Calculated properties

oxidation of the Si-Si bond in the silicon cluster model SiH(OH)2-SiH3 by aqueous H2O2/HCl, +3 explicit H2O, [preassociated etchant] = 1 M, stepwise oxidation / ωB97M-V/SMD//B3LYP-D4 (remark: this method missed its lab check) / ΔEel(separated reactants → reactant complex): -48.1 kJ mol⁻¹ / Eel(TS1) − Eel(separated reactants) for Si–O bond formation with 2 H transfers: 4.4 kJ mol⁻¹ / ΔEel(separated reactants → intermediate adduct): -16.5 kJ mol⁻¹ / ΔE_TS2 vs. isolated reactants, Si-O formation + Si-Si scission + O-O scission + H transfer: 37.9 kJ mol⁻¹ / E_elec(PC) rel. to isolated reactants: -608.9 kJ mol⁻¹
BaTiO3 perovskite (1 In replacing Ti, 1 H interstitial, 8-f.u. cell), most favorable arrangement found, cell and ions relaxed, space group P1, referred to pseudo-cubic axes a ≤ b ≤ c / PBEsol on r2SCAN+rVV10 geometries (remark: not checked against measurements) / average barium Born charge along a: 2.79 e / average Born dynamical charge of Ba along b: 2.82 e / site-averaged BEC of Ba along c: 2.79 e / average titanium Born charge along a: 6.08 e / average Born dynamical charge of Ti along b: 5.70 e / site-averaged BEC of Ti along c: 5.43 e
third intermediate in the aqueous cleavage of the Si-O bond of Si(NH2)3-OSiH3 (a cluster model of silicon oxynitride) by HF with HCl, 3 further explicit waters, etchant at 1 mol/L, its parts already together, associative path; at this point: adduct / ωB97M-V/SMD//B3LYP-D4 / WBI of the Si–O bond to the leaving group: 0.57 / IAO partial charge of the central Si: 1.79 e / IAO partial charge of the leaving oxygen atom: -1.04 e / bond order (Wiberg) of the new Si–F linkage: 0.48
step in which adsorbed H2O and adsorbed I react to give adsorbed HI and adsorbed OH on Co/Si-terminated CoSi2(110) / RPBE//rev-vdW-DF2 / activation energy relative to the separately adsorbed reactants: 0.68 eV